{"formula": "Ni3In4", "sg": "No. 12", "xc": "MACE-MPA-0 (machine-learned potential)", "bulk modulus [GPa]": 72}
{"formula": "Rh4CuNiAl6", "sg": "No. 12", "xc": "PET-OMat-S (machine-learned potential)", "bulk modulus [GPa]": 167}